{"compound": "Ti4Co3", "space_group": "P63/m", "system": "(0001) face, film thickness 6.3 Å", "method": "PBEsol", "specific surface energy [J/m²]": 2.32}
{"compound": "Pd8In", "space_group": "I4/mmm", "system": "(110) face, film thickness 17.6 Å", "method": "LDA", "remark": "doubtful: it includes the strain energy of another functional's geometry", "specific surface energy [J/m²]": 2.18}
{"compound": "K2TeIBr3", "space_group": "Fmm2", "method": "PBEsol", "E_f [eV per atom]": -1.19}
{"compound": "Ba2AgSbO6", "space_group": "I4/m", "method": "DD-r²SCANH", "computed largest E_g near the Fermi energy [eV]": 2.239, "computed electronic gap between occupied and empty levels [eV]": 2.239}
{"compound": "Mn5Ga6", "space_group": "Immm", "method": "HSE12", "density of states within about 0.4 eV of the Fermi energy [states/eV per atom]": 0.284, "electron spin polarization in an energy window around E_F [%]": -22.90, "maximum local spin moment [μ_B]": 3.973}
{"compound": "SrAgCrTe3", "space_group": "P21/m", "system": "(010) face, film thickness 8.4 Å", "method": "r²SCAN+rVV10", "maximum local spin moment [μ_B]": 3.427}
{"compound": "Sc3Te4", "space_group": "Pbam", "method": "r²SCAN", "a-axis length [Å]": 6.811, "unit cell dimension b [Å]": 14.36, "c-axis length [Å]": 4.158}
{"compound": "Bi2OS2", "space_group": "C2/m", "system": "2D slab, 2 ML", "method": "rVV10", "directionally averaged hole effective mass (harmonic mean) [m0]": 1.112}
{"compound": "WMo", "space_group": "Fd-3m", "method": "LDA", "remark": "doubtful", "density of states within about 0.2 eV of the Fermi energy [states/eV per atom]": 0.552, "avg. Fermi velocity v_F [10⁵ m/s]": 4.771}
{"compound": "FeCoNi3Pt3", "space_group": "C2/m", "method": "HISS", "magnetic moment [μB/atom]": 1.20}
{"compound": "CsCl-type TiRu", "system": "strontium dopant on a titanium site (SrTi), 1 of 16 replaced", "method": "r²SCAN", "substitution energy [eV]": 5.05}
{"compound": "Ca2Al2O5", "space_group": "Ima2", "system": "copper dopant on a calcium site (CuCa), 1 of 8 replaced", "method": "HSE06", "computed largest E_g near the Fermi energy [eV]": 3.178, "computed electronic gap between occupied and empty levels [eV]": 3.178, "total magnetization of the cell [μ_B]": 1, "maximum local spin moment [μ_B]": 0.749}